DFT results

DFT-HSE06 predicts that ScTa3O9 [Pmc21] has a computed band gap with spin-orbit coupling of 4.93 eV. DFT-HSE06 predicts that Mg31Zn8RuO40 [P4/m] has a computed band gap with spin-orbit coupling of 2.84 eV. DFT-HSE06 gives K12BaY13BiS25 [P1] a computed band gap with spin-orbit coupling of 1.59 eV. DFT-HSE06 gives CrTe16S7O56 [Pm] a computed band gap with spin-orbit coupling of 3.18 eV. r²SCAN's bands with HSE06's correction to the gap (with spin-orbit coupling) predicts that GaGeSe [R-3m] (temperature: 300, carriers: electrons, doping: 19) has a computed band gap with spin-orbit coupling of 1.02 eV. r²SCANh gives Ti3Sn12TeO32 [Fmmm] a computed band gap with spin-orbit coupling of 1.86 eV, a density of 6.48 g/cm³ and an energy above competing phases of 53 meV/atom. DFT-HSE06 predicts that Mg10Zn5RuF32 [Pmmm] has a computed band gap with spin-orbit coupling of 3.13 eV. r²SCANh predicts that Mg11InSe4S8 [P1] has a computed band gap with spin-orbit coupling of 1.38 eV and an energy above competing phases of 78 meV/atom. DFT-HSE06 predicts that Ca15Mg6Sb4As2S12 [C2/m] has a computed band gap with spin-orbit coupling of 1.39 eV. r²SCAN+U gives FeAl10Mo9O30 [P1] a computed band gap with spin-orbit coupling of 1.60 eV. DFT-HSE06 gives Ba6Ge14OsSi9O54 [Pm] a computed band gap with spin-orbit coupling of 2.87 eV. r²SCANh gives YAgBi22Al8O48 [P1] a computed band gap with spin-orbit coupling of 1.83 eV, a density of 7.85 g/cm³ and an energy above competing phases of 79 meV/atom.